Computed values

Compound	Symmetry	Method	Bandgap (r2SCAN, SOC not included) [eV]
HgGaSeCl	P3m1	DFT (r2SCAN)	1.43
tetragonal Cs1 Rb3 S2	P-4m2	DFT (r2SCAN)	2.28
orthorhombic Mg6 Si1 Sn2	Immm	DFT (r2SCAN)	0.29
trigonal In1 La1 O6 Te1	P-31c	DFT (r2SCAN)	3.67
trigonal Br6 Hf1 Li1 Na1	P-31c	DFT (r2SCAN)	3.63
triclinic As3 Ga1 Na6	P-1	DFT (r2SCAN)	1.15
monoclinic F6 K2 Rb3 Tl1	C2/m	DFT (r2SCAN)	4.69
triclinic Hf1 Na4 O4	P-1	DFT (r2SCAN)	3.46